First-principles data

α-quartz SiO₂(0001) slab with geminal silanols at 9.7 per nm², band of the bend of OH bonded to Hf and Si (one mode per cell) at the reacting site after the step O-H* + HfCl4 → O-HfCl3* + HCl, in-plane cell area of 1.4 nm² by r²SCAN+rVV10 (remark: such values missed their lab check in r2SCAN+rVV10; the product may have lower forms) → harmonic vibrational frequency 1187 cm-1, harmonic vibrational frequency upon H-to-D isotopic substitution 900 cm-1
bare GaN(10-10), band of the umbrella of CH3 bonded to N (mixed with the antisymmetric deformation of CH3 bonded to N; antisymmetric deformation of CH3 bonded to Si; the higher in wavenumber of 2 such; one mode per cell) at the reacting site after the step SiMe3(NMe2) → SiMe3* + NMe2*, 1.0 nm² cell by r²SCAN+rVV10 (remark: the product may have lower forms) → harmonic vibrational frequency 1445 cm-1